First-principles data

Formula; Space group; System; Method; Remark; Result
LaAu7Zn5; C2; neutral interstitial oxygen atom, cell size N_atoms = 26; DFT (r2SCAN); -; largest atomic shift in the host crystal 0.791 angstrom
RuSb(010) slab; Pnma; t_film = 9.5 Å; DFT (r2SCAN); -; work function 4.56 eV
GdCuOSe(100) slab; P4/nmm; t_film = 5.8 Å; DFT (r2SCAN); -; highest spin magnetic moment among all atomic sites 6.756 μ_B
Mn2ZnGa; Fm-3m; -; hybrid DFT (HSE06); -; magnetic moment 1.95 μB/atom
Ag2SiSeTe2; Cmc21; -; hybrid DFT (HSE06); -; calculated energy band gap 1.17 eV
La3In2Ga2; C2/m; (010) surface, 6.2 Å film; DFT (PBEsol); -; work function 3.32 eV
Bi3Sb3Se2Te7; P3m1; -; PBEsol+D3; -; calculated HOMO-LUMO energy gap ΔEHL 0.174 eV
Bi4Si3O12; I-43d; Cd substituting for Si, 1 in 6; DFT (PBEsol); doubtful; substitutional energy 9.39 eV